a short-circuited TiB2(0001)/ZrO2(001)/TiB2(0001) capacitor with a polar Pca2_1 film and B-terminated electrodes (single-domain slab with 8 cation planes, TiB2 in the AlB2 structure strained to fit it, atomically abrupt interfaces, polarization measured from the cubic fluorite structure) was studied in PBEsol with a finer k-mesh on r2SCAN+rVV10 geometries (remark: the same calculation in HSE06 missed its lab check), where its conduction-band offset from the electrode Fermi level (P away from the interface) equals 1.34 eV, its n-type Schottky barrier with polarisation pointing towards the interface equals 1.97 eV, its hole SBH at the interface on the tail side of the polarization vector equals 2.55 eV and its Schottky barrier for holes ΦBp (P toward the contact) equals 1.92 eV.
(0001)-oriented wurtzite Zn0.67Mg0.33O between short-circuited carbon-terminated TiC(111) electrodes (thickness: 8 cation planes, alloy ordering: zigzag chains of the minority cation, electrodes: B1 TiC strained to the film, domain state: single) was studied in LDA on r2SCAN+rVV10 geometries (remark: the same calculation in HSE06 missed its lab check; the electrode is strained by up to 6.1%; an electrode reconstructed; an interface reacted; a band edge may be pinned at the Fermi level), where its conduction-band offset from the electrode Fermi level (P away from the interface) equals 1.14 eV, its n-type Schottky barrier with polarisation pointing towards the interface equals 0.08 eV, its hole SBH at the interface on the tail side of the polarization vector equals 0.55 eV and its Schottky barrier for holes ΦBp (P toward the contact) equals 1.61 eV.
a short-circuited TaN(111)/Hf0.5Zr0.5O2(001)/TaN(111) capacitor with a polar Pca2_1 film and Ta-terminated electrodes (8 cation planes thick, ordered alloy, rock-salt TaN strained to fit the film, abrupt single-domain model, polarization counted from cubic fluorite, with 1/2 O removed and 1/2 F added for each outermost cation at its top interface, polarized away from the top interface) was studied in RPBE on r2SCAN+rVV10 geometries (remark: the same calculation in HSE06 missed its lab check), where its conduction-band offset from the electrode Fermi level (P away from the interface) equals 1.04 eV, its n-type Schottky barrier with polarisation pointing towards the interface equals 1.58 eV, its hole SBH at the interface on the tail side of the polarization vector equals 3.13 eV and its Schottky barrier for holes ΦBp (P toward the contact) equals 2.60 eV.
(0001)-oriented wurtzite-type Zn0.67Mg0.33O between Hf(0001) electrodes at zero bias (t = 8 cation layers, cation-ordered alloy (minority species in zigzag chains), Hf (hcp) strained to lattice-match the film, monodomain state) was studied in PBEsol on r2SCAN+rVV10 geometries (remark: the same calculation in HSE06 missed its lab check; an interface reacted; a band edge is near the Fermi level in r2SCAN+rVV10, so carriers may spill into the film), where its conduction-band offset from the electrode Fermi level (P away from the interface) equals -0.60 eV, its n-type Schottky barrier with polarisation pointing towards the interface equals -0.49 eV, its hole SBH at the interface on the tail side of the polarization vector equals 2.21 eV and its Schottky barrier for holes ΦBp (P toward the contact) equals 2.11 eV.
the Ir(111)/Pca2_1-Hf0.5Zr0.5O2(111)/Ir(111) junction in short circuit (6 cation planes thick, ordered alloy, fcc Ir strained to fit the film, abrupt single-domain model, polarization counted from cubic fluorite, with 1 O added for each outermost cation at its top interface, polarized away from the top interface) was studied in PBEsol on r2SCAN+rVV10 geometries (remark: the same calculation in HSE06 missed its lab check), where its conduction-band offset from the electrode Fermi level (P away from the interface) equals 2.81 eV, its n-type Schottky barrier with polarisation pointing towards the interface equals 2.02 eV, its hole SBH at the interface on the tail side of the polarization vector equals 1.14 eV and its Schottky barrier for holes ΦBp (P toward the contact) equals 1.93 eV.
a short-circuited IrAl/KNbO3/IrAl (001) heterostructure with Ir-terminated IrAl and with KNbO3 in the tetragonal P4mm phase (16 cation planes thick, ending in NbO2 below and KO above, CsCl-type IrAl strained to fit the film, abrupt single-domain model, polarized toward the top interface, reached by spontaneous reversal from the opposite polarity) was studied in TASK on r2SCAN+rVV10 geometries (remark: the same calculation in HSE06 missed its lab check; the electrode is strained by up to 6.1%; sensitive to the k-mesh; carriers spilled into the film in r2SCAN+rVV10, so barriers and fields reflect a pinned band edge, not the interface), where its conduction-band offset from the electrode Fermi level (P away from the interface) equals 0.27 eV, its n-type Schottky barrier with polarisation pointing towards the interface equals -0.30 eV, its hole SBH at the interface on the tail side of the polarization vector equals 2.17 eV and its Schottky barrier for holes ΦBp (P toward the contact) equals 2.74 eV.